| Formula | Space group | Functional | Result |
|---|---|---|---|
| BaNiSb$_2$ | Cmcm, #63 | r2SCAN+rVV10 | L* 73; CIELAB a* 1; colour coordinate b* 3; C*$_{ab}$ 3 |
| BaGeTeO$_6$ | P312, #149 | r²SCAN | band gap pressure coefficient 50.1 meV/GPa; calculated dE_g/d ln V -5.03 eV; calculated slope of the minimum direct gap vs. ln(V/V$_0$) -5.40 eV; bulk modulus 100 GPa |
| TiTa4Nb5 | P4/mmm | r²SCAN | mean atomic volume 18.0 Å³/atom |
| chromium sulfide chloride (CrSCl) | R3m, #160 | r2SCAN+rVV10 | N$_v$ at room temperature 4.5e+20 cm⁻³; energy separation to the next valence band of the same spin 0.52 eV; ΔE to VB top of opposite spin 0.76 eV |
| Zr3NbAl2 | P-3m1 | r²SCAN | magnetic moment 0.00 μB per atom |
| Y$_4$CuIn$_3$ | P4/mmm, #123 | r²SCAN | V$_{zz}$(Cu) 1.67 ×10²¹ V/m²; electric field gradient asymmetry η at the copper nucleus 0.00; Cu quadrupolar coupling magnitude 8.90 MHz; maximum copper nuclear quadrupole resonance (NQR) frequency 4.45 MHz |
| CuMn$_4$S$_8$ | F$\bar{4}$3m, #216 | r2SCAN+SOC | copper orbital moment m$_{orb}$ for S ∥ a 0.011 μB |
| Y$_2$RuCu | P4/mmm, #123 | r²SCAN | reflectance at a wavelength of 450 nm 49 %; reflectance at a wavelength of 550 nm 57 %; reflectance at a wavelength of 633 nm 56 %; reflectance at a wavelength of 650 nm 56 % |
| Ac$_2$U$_2$O$_7$ | Fd$\bar{3}$m, #227 | r2SCAN+U | magnetic moment 0.00 μB per atom |
| NaGeTaO$_5$ | C2/c, #15 | r²SCAN | density of states effective mass for electrons 0.77 m_e; effective density of states in the conduction band at room temperature 1.7e+19 cm⁻³; energy separation to the next conduction band 0.53 eV; hole eff. mass 5.3 m_e; hole DOS effective mass 9.3 m_e; N$_v$ at room temperature 7.1e+20 cm⁻³ |
| Hg2CdSe2S | Cmc21 | HSE | calculated smallest direct band-gap energy E$_g$,dir 0.62 eV; calculated E$_{gap}$ with SO coupling 0.54 eV; calculated min. direct gap (incl. SOC) 0.54 eV |
| Ag$_2$Au$_3$Zn$_6$ | Cmmm, #65 | r²SCAN | imaginary part of the interband dielectric function at 0.5 eV 119; imaginary part of the interband dielectric function at 0.75 eV 44; imaginary part of the interband dielectric function at 1 eV 24; imaginary part of the interband dielectric function at 1.25 eV 21; imaginary part of the interband dielectric function at 1.5 eV 26; imaginary part of the interband dielectric function at 2 eV 19 |
| Ca$_2$AlSi$_3$ | Imm2, #44 | r²SCAN | elastic constant C$_{11}$ 53.2 GPa; elastic constant C$_{12}$ 46.6 GPa; elastic constant C$_{13}$ 47.1 GPa; elastic constant C$_{22}$ 119 GPa; elastic constant C$_{23}$ 34.5 GPa; elastic constant C$_{33}$ 177 GPa |
| Ca$_2$Cu$_3$Ge | P6$_3$/mmc, #194 | r²SCAN | L* 76; CIELAB a* 0.00; colour coordinate b* -5; C*$_{ab}$ 5 |
| La$_3$Ni$_2$RhPt$_6$ | R$\bar{3}$m, #166 | r²SCAN | first-neighbor distance r(Ni–Pt) 2.56 angstrom; first-neighbor distance r(Rh–Pt) 2.77 angstrom; first-neighbor distance r(La–Ni) 3.13 angstrom; first-neighbor distance r(La–Pt) 3.15 angstrom |
| La$_2$CuAu$_3$Ga$_4$ | P$\bar{4}$m2, #115 | r²SCAN | mean atomic volume 20.3 Å³/atom |